Task: estimate the HSE06 on r2SCAN geometries result for an In atom (bonded to 5 O and 1 H; to 5 O without the defect; 1.89 Å from the defect) at interstitial H (charge -1; as H on metal; nearest metals Zn at 1.6 Å, In at 1.9 Å, Zn at 2.4 Å, Zn at 2.5 Å and Ga at 2.9 Å) in amorphous indium gallium zinc oxide with an atomic ratio of In:Ga:Zn = 2:1:3 (remark: such values missed their lab check, which had only other elements; a learned potential made the glass; usually not the lowest form at this charge).
Answer: ¹¹⁵In quadrupole coupling C_Q (eQV_zz/h) -191 MHz